Calculated properties

According to MACE-MPA-0 (machine-learned potential), Zr₂FeIr₂CoAl₂ (P4̄m2) has a VRH shear modulus G of 72.41 GPa, a polycrystalline Young's modulus (Hill) of 191.0 GPa, an elastic stiffness c11 of 289.8 GPa, an elastic stiffness c12 of 91.46 GPa, an elastic stiffness c13 of 146.5 GPa and an elastic stiffness c33 of 233.3 GPa.

According to MACE-MPA-0 (machine-learned potential), MnFeNi₄Ga₂ (P4/mmm) has a VRH shear modulus G of 70.52 GPa, a polycrystalline Young's modulus (Hill) of 184.4 GPa, an elastic stiffness c11 of 208.0 GPa, an elastic stiffness c12 of 103.5 GPa, an elastic stiffness c13 of 151.7 GPa and an elastic stiffness c33 of 243.9 GPa.

According to GGA-PBEsol, ordered InAs₀.₂₅Sb₀.₇₅ (I4̄2m) has a VRH shear modulus G of 21.63 GPa, a polycrystalline Young's modulus (Hill) of 56.04 GPa, an elastic stiffness c11 of 64.99 GPa, an elastic stiffness c12 of 35.89 GPa, an elastic stiffness c13 of 36.02 GPa and an elastic stiffness c33 of 64.70 GPa.

According to PET-OMat-S (machine-learned potential), Zn2SbV3O8 (R-3m) (remark: not the ground state) has a VRH shear modulus G of 57.40 GPa, a polycrystalline Young's modulus (Hill) of 151.4 GPa, an elastic stiffness c11 of 210.1 GPa, an elastic stiffness c12 of 106.7 GPa, an elastic stiffness c13 of 95.00 GPa and an elastic stiffness c33 of 241.7 GPa.